First-principles data

PBEsol on HSE06 geometries run on AlN, point defect Na_Al, charge +2, spin 1, about C3v symmetry, nucleus: Al with 4 N at 1.87 to 1.91 Å, 3.25 Å from the atom with the most spin, mean of 3 alike (remark: the ground state is unsure; may be spin-contaminated; the isotropic part lacks core polarization) finished: isotropic hyperfine parameter a for ²⁷Al = 8.51 MHz, axial part b of the aluminum-27 hyperfine interaction (A∥ = A_iso + 2b) = 0.24 MHz
r2SCAN on HSE06 geometries run on sapphire (Al2O3), Cl_O-C_O pair, charge 0, spin 1/2, about C1 symmetry, nucleus: Al with 5 O at 1.86 to 2.08 Å and 1 C at 1.90 Å, 1.9 Å from the atom with the most spin (remark: the isotropic part lacks core polarization) finished: isotropic hyperfine parameter a for ²⁷Al = -21.1 MHz, axial part b of the aluminum-27 hyperfine interaction (A∥ = A_iso + 2b) = 3.60 MHz